Formula, Case, Theory, Remark, Result
"(Y, Al) co-substituted perovskite BaTiO₃ (4 Y on Ba sites and 4 Al on Ti sites per 8 formula units)", "one quasirandom arrangement, vanishing stress tensor, sp. gr. P1", r2SCAN+rVV10, not checked against measurements, share of O in the valence band edge 0.94; share of Ti in the conduction band edge 0.88; share of O in the conduction band edge 0.09
perovskite BaZrO3 with 1 In for Zr and 1 Nb for Zr in 8 formula units, "lowest arrangement found, stress-free, space group P-1", r2SCAN+rVV10, not checked against measurements; its symmetry isn't settled, share of O in the valence band edge 0.87; share of In in the valence band edge 0.10; share of Nb in the conduction band edge 0.52; share of Zr in the conduction band edge 0.37; share of O in the conduction band edge 0.09
anatase-phase TiO₂/GeO₂ superlattice with (100) interfaces, "3 and 1 cation planes in turn, stress-free, space group Pmma", r2SCAN+rVV10, not checked against measurements, share of O in the valence band edge 0.97; share of Ti in the conduction band edge 0.98
PbTiO₃ crystallized in a perovskite lattice, "(111) epitaxial film at a biaxial misfit strain of -2%, P1 phase", r2SCAN+rVV10, not checked against measurements; functionals give different space groups; one mode may be slightly unstable, share of O in the valence band edge 0.66; share of Pb in the valence band edge 0.33; share of Ti in the conduction band edge 0.94; share of O in the conduction band edge 0.06